Computed values

crystal  symmetry  theory  atomic volume [A^3/atom]
CsThIr₄Ge₄  P4/nmm  PBEsol  21.1
Ba₄Ce₄O₁₁(O₂)  Pm  r²SCAN  16.7